Simulation summary

Task: estimate the derived from HSE06, and from the study of doping limits (r²SCAN, against HSE06's band edges) result for Cu2SiTe2Se (Cmc21).
Answer: span between the two doping limits 1.07 eV

Q: What does r²SCAN+rVV10 give for LiRuGaSn (F-43m)?
A: The net magnetic moment is 0.00 μB/atom.

Task: estimate the derived from HSE06, and from the study of doping limits (r²SCAN+rVV10, against HSE06's band edges) result for Li2Mg3BeIn2Te8 (C2).
Answer: span between the two doping limits 0.55 eV

Q: What does r2SCAN give for a RbSrCaNF2(01-11) slab (P3m1)?
A: The surface energy is 0.48 J/m2.

Task: estimate the r2SCAN result for Ti5C4N (C2/m).
Answer: shear modulus 210 GPa and Young's modulus 500 GPa

Task: estimate the HSE06 result for NaB3O5 (Pna21).
Answer: calculated least direct gap 8.10 eV

Q: What does r²SCAN+D3 give for HfTe (P4/nmm)?
A: The density is 10.33 g/cm³, the energy above competing phases is 11 meV/atom and the states at Fermi level is 0.55 per eV per atom.

Task: estimate the r2SCAN result for the (101) surface of ErRh3Ge2 (Imma).
Answer: work function 4.63 eV

Task: estimate the HSE06 result for SrCa2Ti2O7 (Cmc21).
Answer: calculated least direct gap 3.74 eV and calculated band gap with spin-orbit coupling 3.68 eV

Task: estimate the r2SCAN result for Ti2Cd4N (P-3m1).
Answer: density 7.81 g/cm³, energy above competing phases 1 meV/atom, cohesive energy 3.28 eV/atom and states at Fermi level 0.37 per eV per atom

Task: estimate the r2SCAN result for Ti5MoSb3 (P63/mcm).
Answer: volume 18.0 Å³/atom

Task: estimate the PBEsol result for Mg2RhPt2 (I4/mmm).
Answer: formation energy -0.43 eV/atom

Q: What does r2SCAN give for Ni3SnGe (Pnma)?
A: The density is 8.87 g/cm³, the energy above competing phases is 7 meV/atom, the cohesive energy is 4.46 eV/atom and the states at Fermi level is 0.58 per eV per atom.

Task: estimate the r2SCAN result for gamma-Co2Zn11.
Answer: density 8.06 g/cm³, energy above competing phases -5 meV/atom, cohesive energy 2.04 eV/atom and states at Fermi level 0.26 per eV per atom

Task: estimate the r2SCAN result for the (51-2) surface of VRu2Ir2 (C2/c).
Answer: work function 4.82 eV

Task: estimate the r2SCAN result for Be2GaPN4 (I-42m).
Answer: formation energy -1.05 eV/atom

Q: What does G₀W₀@r²SCAN, with the vacuum from r²SCAN give for a CaMgAl2Si2N6(010) slab (Pc)?
A: The ionisation energy by G0W0 at the most stable face is 6.30 eV and the electron affinity by G0W0 at the most stable face is 0.44 eV.

Task: estimate the r2SCAN result for H_i in Pt3AgSn4 (P63/mmc).
Answer: binding energy of one added H atom -0.85 eV, volume that one added H atom takes up 4.7 Å³ and change of the cell's net moment with one H atom added 0.00 μB

Task: estimate the r2SCAN result for ZrRh (Cmcm).
Answer: bulk modulus 168 GPa

Task: estimate the RPBE result for the (110) surface of CsRh3O6 (P-4).
Answer: adsorption energy of O by RPBE 1.98 eV

Task: estimate the HSE06 result for Li4NiSn4O12 (I212121).
Answer: calculated band gap 2.96 eV

Task: estimate the r2SCAN result for a TaP(110) slab (I41md).
Answer: surface energy 2.47 J/m2

Q: What does r²SCAN+rVV10 give for a BiSnNb2S4(0001) slab (P3m1)?
A: The surface energy is 0.22 J/m2.

Task: estimate the r²SCAN+rVV10 result for the (103) surface of Ag2CdSnS4 (I-4).
Answer: surface energy 0.62 J/m2